Calculated properties

H/Si(100)-(2×1) at 1 ML coverage (one H on each dimerized Si), band of the rock of CH3 bonded to N (the 2nd highest in wavenumber of 3 such; 2 modes per cell) at the reacting site after the step Si-H* + HfCp(NMe2)3 → Si-Hf(C5H5)(NMe2)2* + HNMe2, 1.2 nm² surface cell
functional: rev-vdW-DF2
remark: the product may have lower forms
intensity-weighted harmonic frequency ΣI_iω_i/ΣI_i: 1110 1/cm